Computed values

* Be3Si6H8F6 [C2, #5]: HSE06 computed minimum direct energy gap 3.23 eV
* ordered TaSb0.5As0.5 [P-6m2, #187]: r2SCAN+rVV10 G 99 GPa, Young's modulus 248 GPa
* LuBiSe2 [R-3m]: r2SCAN+rVV10 current spin polarisation (positive for majority spin) 0.00 %, root-mean-square Fermi speed ⟨v_F²⟩^(1/2) 10.06 10⁵ m/s, ħω_p (minimum over directions) 0.62 eV, resistivity scaling figure of merit ρ_0 × λ 33.8 10⁻¹⁶ Ω m², ρ_0λ along the optimal transport axis 22.7 10⁻¹⁶ Ω m², Drude plasma frequency for E ∥ a 4.67 eV
* SnNi5Te2 [I4/mmm, #139], (001) face: r2SCAN+rVV10 vacuum work function 4.38 eV
* Al2SnTe4 [I4]: HSE06 computed minimum direct energy gap 1.73 eV, computed fundamental gap including spin–orbit effects 1.62 eV
* InTlCs2Sb2 [P-1, #2]: HSE06 computed band gap 1.03 eV
* Ba11InSb3As6 [Iba2], temperature: 300: r2SCAN 4-phonon to total scattering rate ratio for heat-carrying modes (phonon BTE, r2SCAN, 300 K) 17.9 %, mean free path above which phonons carry half of the heat at 300 K (Boltzmann transport, r²SCAN) 9.9 nm
* Y3LiNaTe2Se3 [R3m, #160]: r2SCAN+rVV10 atomic volume 26.0 Å³/atom